DFT results

Q: What does optB88-vdW give for GeSb₃ (R3̄m, #166)?
A: The ΔEf is 0.08 eV atom⁻¹.

Task: estimate the DFT-PBEsol result for ordered Ti₀.₅Zr₀.₅O₂ (Pmc2₁, #26).
Answer: atomic volume 18.5 Å³ per atom